* Ba3 P4 Sn2 [P21/c], Se at the P position (Se_P), atomic position 4e: 0.07, 0.68, 0.2: DD-RSH-CAM (remark: further charges may be stable) (1+/1−) level relative to the valence band maximum 1.38 eV, (1+/1−) level's depth below the conduction band minimum 0.05 eV
* Br3 Li6 N1 [Ibca], S at the N position (S_N), 8a (0, 0, 0): r2SCAN with HSE06 band edges (1+/0) level relative to the valence band maximum 3.40 eV, (1+/0) level's depth below the conduction band minimum 0.08 eV
* C1 F1 K3 O3 [R-3c], O vacancy defect (Vac_O): r2SCAN with HSE06 band edges (remark: further charges may be stable) (2+/1+) level relative to the valence band maximum 0.83 eV, (2+/1+) level's depth below the conduction band minimum 5.04 eV, (1+/0) level relative to the valence band maximum 2.38 eV, (1+/0) level's depth below the conduction band minimum 3.50 eV
* Ca8AsP3I4 [R-3m], As on P's site: r2SCAN+rVV10 with HSE06 band edges (1+/0) level relative to the valence band maximum 0.19 eV, (1+/0) level's depth below the conduction band minimum 2.07 eV
* α-Al2O3 [R-3c], Ca on Al's site next to Ga on Al's site: PBE0 (remark: some electrons of Ca_Al–Ga_Al(-3) may be the host's own) (1−/3−) level relative to the valence band maximum 8.17 eV
* ordered CaGe0.5Si0.5N2 [I-4], P at the Si position (P_Si): DD-RSH-CAM (1+/1−) level relative to the valence band maximum 4.30 eV, (1+/1−) level's depth below the conduction band minimum 1.26 eV, (1−/2−) level relative to the valence band maximum 5.25 eV, (1−/2−) level's depth below the conduction band minimum 0.30 eV, (2−/3−) level relative to the valence band maximum 5.42 eV, (2−/3−) level's depth below the conduction band minimum 0.14 eV
* rutile germanium oxide [P42/mnm], complex formed by Al at the Ge position and As at the Ge position (Al_Ge–As_Ge): HSE (remark: at or just beyond a band edge in HSE06) (0/2−) level relative to the valence band maximum 3.98 eV, (0/2−) level's depth below the conduction band minimum -0.24 eV
* Ag1 Se2 Y1 [P212121], Ag self-interstitial (Ag_i): HSE (1+/0) level relative to the valence band maximum 2.01 eV, (1+/0) level's depth below the conduction band minimum 0.05 eV
* In4Se3 (tetraindium triselenide) [Pnnm], In vacancy defect (Vac_In), 4g site at (0.1, 0.43, 0): r2SCAN+rVV10 with HSE06 band edges (0/1−) level relative to the valence band maximum 0.01 eV, (0/1−) level's depth below the conduction band minimum 0.59 eV
* Sr2RhTaO6 [I4/m], O vacancy, site 8h at 0.22 0.29 0: r2SCAN with HSE06 band edges (remark: further charges may be stable) (2+/1+) level relative to the valence band maximum 0.69 eV, (2+/1+) level's depth below the conduction band minimum 2.33 eV, (1+/0) level relative to the valence band maximum 1.38 eV, (1+/0) level's depth below the conduction band minimum 1.64 eV
* BiZnO3 [R3], O vacancy, site 9b at 0.01 0.31 0.88: r2SCAN with HSE06 band edges (remark: further charges may be stable) (2+/0) level relative to the valence band maximum 0.76 eV, (2+/0) level's depth below the conduction band minimum 0.71 eV, (0/2−) level relative to the valence band maximum 1.10 eV, (0/2−) level's depth below the conduction band minimum 0.37 eV
* ZnTa2O6 (zinc tantalate) [Pbcn], H in an interstitial position (H_i): r2SCAN with HSE06 band edges (remark: further charges may be stable) (1+/1−) level relative to the valence band maximum 4.52 eV, (1+/1−) level's depth below the conduction band minimum 0.13 eV